DFT results

According to r²SCAN, SrLa3In4 (P4/mmm) has a mean Bader basin volume (Sr) of 20.7 Å³, a mean Bader basin volume (La) of 26.9 Å³ and a mean Bader basin volume (In) of 37.6 Å³.
At the r2SCAN+rVV10 shifted to the HSE06 gap level, Ba2(H2PO3)2(C2O4) (C2/c) shows an onset of direct absorption at 1 per μm of 5.68 eV, a calculated onset above band gap of 0.26 eV, an onset of direct absorption at 10 per μm of 6.70 eV, a direct absorption at 589 nm of 0.00 per μm and an efficiency of an ideal solar cell 0.5 μm thick by direct absorption of 0.0 %.
At the r²SCAN level, Sc3P2S (P-3m1) shows a mean Bader charge (Sc) of 1.70 e, a mean Bader charge (P) of -1.80 e and a mean Bader charge (S) of -1.48 e.
According to r²SCAN, K2NaH2Cl (P4/mmm) has an electron mass (in the ab plane) of 0.56 m_e and an electron mass (along c) of 0.38 m_e.